zirconium nitride (ZrN) (Fm3̄m, No. 225), pure shear stress on the (110) plane in the [11̄0] direction by r2SCAN meta-GGA => strain energy (at 1.4% shear strain) 1.6 meV/atom, strain energy (at 3.5% shear strain) 9.7 meV/atom, strain energy (at 7% shear strain) 38.6 meV/atom, strain energy (at 10.5% shear strain) 85.0 meV/atom
TiO2 (I41/amd), anatase structure, in shear on (010) along [100], other stresses relaxed by r2SCAN meta-GGA (remark: past the first instability in r2SCAN) => strain energy (at 17.5% shear strain) 71.9 meV/atom, strain energy (at 21% shear strain) 104.1 meV/atom, strain energy (at 24.5% shear strain) 142.4 meV/atom, strain energy (at 28% shear strain) 186.6 meV/atom, strain energy (at 31.5% shear strain) 236.2 meV/atom, strain energy (at 35% shear strain) 290.4 meV/atom
SiC (P63mc), wurtzite structure, in shear on (0001) along [2-1-10], other stresses relaxed by r2SCAN meta-GGA => strain energy (at 21% shear strain) 220.4 meV/atom, strain energy (at 24.5% shear strain) 292.6 meV/atom, strain energy (at 28% shear strain) 371.0 meV/atom, strain energy (at 31.5% shear strain) 453.8 meV/atom, strain energy (at 35% shear strain) 537.8 meV/atom, strain energy (at 38.5% shear strain) 619.6 meV/atom
NaCl (Fm-3m), in tension along [110], other stresses relaxed by r2SCAN meta-GGA (remark: past the first instability in r2SCAN) => strain energy (at 22.5% tensile strain) 96.1 meV/atom, strain energy (at 25% tensile strain) 113.5 meV/atom, strain energy (at 25.6% tensile strain) 117.9 meV/atom, strain energy (at 26.2% tensile strain) 122.4 meV/atom, strain energy (at 27.5% tensile strain) 131.4 meV/atom, strain energy (at 28.1% tensile strain) 135.9 meV/atom
InAs (F-43m), in shear on (111) along [1-10], other stresses relaxed by r2SCAN meta-GGA => strain energy (at 21% shear strain) 80.7 meV/atom, strain energy (at 24.5% shear strain) 106.4 meV/atom, strain energy (at 28% shear strain) 134.1 meV/atom, strain energy (at 31.5% shear strain) 162.8 meV/atom, strain energy (at 35% shear strain) 191.6 meV/atom, strain energy (at 38.5% shear strain) 219.0 meV/atom
barium fluoride (BaF₂) (Fm3̄m, No. 225), CaF2-type, under uniaxial tensile stress along [110] by r2SCAN meta-GGA (remark: past the first instability in r2SCAN) => strain energy (at 32.5% tensile strain) 255.6 meV/atom
titanium aluminum carbide (Ti₂AlC) (P6₃/mmc, No. 194), MAX-phase structure under uniaxial tensile stress along [0001], lateral and shear stresses relaxed to zero by r2SCAN meta-GGA => strain energy (at 1% tensile strain) 1.2 meV/atom, strain energy (at 2.5% tensile strain) 7.3 meV/atom, strain energy (at 5% tensile strain) 27.8 meV/atom, strain energy (at 7.5% tensile strain) 59.3 meV/atom, strain energy (at 10% tensile strain) 99.6 meV/atom, strain energy (at 12.5% tensile strain) 146.2 meV/atom
Al-Sc compound Al₃Sc (Pm3̄m, No. 221), Cu3Au-type (L1_2), tensile loading in the [210] direction, zero transverse and shear stresses by r2SCAN meta-GGA => strain energy (at 1% tensile strain) 1.0 meV/atom, strain energy (at 2.5% tensile strain) 6.1 meV/atom, strain energy (at 5% tensile strain) 22.3 meV/atom, strain energy (at 7.5% tensile strain) 44.7 meV/atom, strain energy (at 10% tensile strain) 70.1 meV/atom, strain energy (at 12.5% tensile strain) 98.2 meV/atom
cadmium telluride (CdTe) (F4̄3m, No. 216), pure shear stress on the (110) plane in the [11̄0] direction by r2SCAN meta-GGA => strain energy (at 21% shear strain) 38.4 meV/atom, strain energy (at 24.5% shear strain) 51.1 meV/atom, strain energy (at 28% shear strain) 65.2 meV/atom, strain energy (at 31.5% shear strain) 80.7 meV/atom, strain energy (at 35% shear strain) 97.3 meV/atom, strain energy (at 38.5% shear strain) 115.8 meV/atom
palladium silicide (Pd₂Si) (P6̄2m, No. 189), Fe₂P-type phase, stretched in the [101̄0] direction under uniaxial stress conditions by r2SCAN meta-GGA => strain energy (at 1% tensile strain) 0.5 meV/atom, strain energy (at 2.5% tensile strain) 2.9 meV/atom
niobium nitride (NbN) (Fm3̄m, No. 225), pure shear stress on the (111) plane in the [11̄0] direction by r2SCAN meta-GGA (remark: in r2SCAN the structure is unstable, or nearly so, even before it's strained) => strain energy (at 1.4% shear strain) 0.9 meV/atom, strain energy (at 3.5% shear strain) 5.7 meV/atom, strain energy (at 7% shear strain) 23.4 meV/atom, strain energy (at 8.8% shear strain) 35.8 meV/atom, strain energy (at 9.6% shear strain) 42.6 meV/atom, strain energy (at 10.5% shear strain) 49.3 meV/atom
indium phosphide (InP) (F4̄3m, No. 216), ordered substitutional alloy with Be occupying 1/8 of the In sites, F4̄3m In₇BeP₈ cell, zero net charge, (111)[112̄] shear deformation with all other strains free to relax by r2SCAN meta-GGA => strain energy (at 21% shear strain) 67.3 meV/atom, strain energy (at 24.5% shear strain) 88.8 meV/atom, strain energy (at 28% shear strain) 112.2 meV/atom, strain energy (at 31.5% shear strain) 137.1 meV/atom, strain energy (at 35% shear strain) 163.0 meV/atom, strain energy (at 38.5% shear strain) 189.8 meV/atom
Ru (Fm3̄m, No. 225), biaxial tension, ε_xx = ε_yy, σ_zz = 0, z ⊥ (100) by r2SCAN meta-GGA (remark: run without spin, though a magnetic state lies lower at the highest stress) => strain energy (at 0.8% biaxial strain) 2.5 meV/atom, strain energy (at 2% biaxial strain) 15.9 meV/atom, strain energy (at 4% biaxial strain) 62.2 meV/atom
Ge (Fd3̄m, No. 227), ordered substitutional alloy with In occupying 1/16 of the Ge sites, F4̄3m Ge₁₅In cell, zero net charge, (111)[112̄] shear deformation with all other strains free to relax by r2SCAN meta-GGA => strain energy (at 1.4% shear strain) 0.4 meV/atom, strain energy (at 3.5% shear strain) 2.7 meV/atom, strain energy (at 7% shear strain) 11.0 meV/atom, strain energy (at 10.5% shear strain) 24.8 meV/atom, strain energy (at 14% shear strain) 43.4 meV/atom, strain energy (at 17.5% shear strain) 66.4 meV/atom
Cu (Fm3̄m, No. 225), ordered substitutional alloy with S occupying 1/16 of the Cu sites, neutral Cu₁₅S cell of space group Im-3m, uniaxial tension along [110], other stress components relaxed by r2SCAN meta-GGA => strain energy (at 1% tensile strain) 0.4 meV/atom, strain energy (at 2.5% tensile strain) 2.4 meV/atom, strain energy (at 5% tensile strain) 8.1 meV/atom, strain energy (at 6.2% tensile strain) 11.5 meV/atom, strain energy (at 7.5% tensile strain) 15.2 meV/atom, strain energy (at 8.8% tensile strain) 18.8 meV/atom
zinc oxide (ZnO) (P6₃mc, No. 186), WZ, isotropic in-plane tensile strain in (101̄0), out-of-plane σ_zz = 0 by r2SCAN meta-GGA => strain energy (at 12% biaxial strain) 199.3 meV/atom
zirconium sulfide (ZrS₂) (P3̄m1, No. 164), 1T, (0001)[1̄100] shear deformation, relaxed-stress conditions for all other components by r2SCAN+rVV10 (remark: the indices depend on the axes' setting, which may be turned 180° about c from the usual one) => strain energy (at 1.4% shear strain) 0.1 meV/atom, strain energy (at 3.5% shear strain) 0.9 meV/atom, strain energy (at 7% shear strain) 3.6 meV/atom, strain energy (at 10.5% shear strain) 7.5 meV/atom, strain energy (at 12.2% shear strain) 9.7 meV/atom, strain energy (at 14% shear strain) 11.9 meV/atom
Ni-Al compound Ni₃Al (Pm3̄m, No. 221), Cu₃Au-type, simple shear on the (111) plane in the [112̄] direction, other stress components relaxed by GGA-PBEsol => strain energy (at 1.4% shear strain) 0.4 meV/atom, strain energy (at 3.5% shear strain) 2.6 meV/atom, strain energy (at 7% shear strain) 9.3 meV/atom, strain energy (at 10.5% shear strain) 18.4 meV/atom
aluminum arsenide (AlAs) (F4̄3m, No. 216), compressed along the [111] axis, cell otherwise free to relax by r2SCAN meta-GGA (remark: past the first instability in r2SCAN) => strain energy (at 20% compressive strain) 413.8 meV/atom, strain energy (at 22% compressive strain) 495.7 meV/atom, strain energy (at 23.1% compressive strain) 543.7 meV/atom, strain energy (at 24% compressive strain) 580.2 meV/atom, strain energy (at 25% compressive strain) 622.6 meV/atom, strain energy (at 26% compressive strain) 664.0 meV/atom